Computed values

Au₃CoSn₃ (R3̄, rhombohedral) by HSE06 hybrid DFT -> ΔEf 0.0 eV atom⁻¹